First-principles data

Within HSE06+D3, C1 O2 (P42/mnm, No. 136) (at 8 GPa) is found to have a volume strain εV of -29.86 %.
SrPdSi2 (Cmcm) was studied in SevenNet-0 (machine-learned potential) (remark: without LO-TO splitting), where its maximum zone-center phonon frequency (no LO-TO splitting) equals 318 cm^-1.
Within HSE06, Ag3 Sb2 Y1 (P-3m1, No. 164) (in the unit cell of LaAg3Sb2) is found to have a theoretical lowest direct bandgap of 0.643 eV.
MnNi5 (P-62m) (-2.25% biaxial strain in the (0001) plane) was studied in LDA, where its net magnetization equals 0.83 μB/atom.
Within PBEsol, Co1 Fe1 Ni6 (Cmcm, No. 63) ((010) in-plane biaxial strain of +0.5%) is found to have an atomic volume of 10.6 A^3/atom.
Within r²SCAN, Ge1 Ir1 (Pnma, No. 62) (at 3 GPa) is found to have a reflectance at 589 nm of 42.80 %, a refractive index at a wavelength of 589 nm of 3.428, an optical constant k at λ = 589 nm of 2.089, a refractive index at a wavelength of 193 nm of 2.509 and an optical constant k at λ = 193 nm of 2.481.
C4 Ge3 (C2/m, No. 12) was studied in PET-OMAD-S (machine-learned potential), where its ΔHf equals 0.56 eV/atom.
Cr4TiSe8 (P-3m1) was studied in mBEEF (remark: doubtful: it includes the strain energy of another functional's geometry), where its ΔHf equals -0.74 eV/atom.
Within PBEsol+D3, Cu1 N2 Sb1 (I-42d, No. 122) is found to have a bulk modulus B0 of 138 GPa.
Within PET-OMAD-S+D3(BJ) (machine-learned potential), C40H60N2O6 (P-1, No. 2) (at 4 GPa) is found to have a lowest zone-center optical phonon frequency (negative if imaginary) of 60.75 cm^-1.
Within HSE06, Li1 O6 Ti2 Y1 (R3, No. 146) (remark: doubtful) is found to have a hole effective mass mh* harmonically averaged over directions of 6.133 m0.
Within PBEsol, Pb3CdSnTe5 (R3m) (+1.6% biaxial strain in the (0001) plane) is found to have a hole effective mass mh* harmonically averaged over directions of 0.169 m0, an elastic strain energy of 3.017 meV per atom and a ⟨σ∥⟩ (tension positive) of 0.965 GPa.
Rb4BeAsP (R3m) was studied in WC, where its conduction-band effective mass equals 0.27 m0.
Cd1 Mg1 O6 Zn4 (P3m1, No. 156) was studied in PBE0-1/3, where its theoretical VBM–CBM gap equals 3.22 eV.
Bi1 Co2 Cu2 In2 Sb1 (P1, No. 1) was studied in PBEsol, where its D(E) averaged from about 0.4 eV below to about 0.4 eV above EF equals 0.605 states/eV per atom.
Within r2SCAN+D3(BJ), C5H4O3 (P21/c, No. 14) (remark: doubtful) is found to have a conduction-band effective mass of 3.04 m0.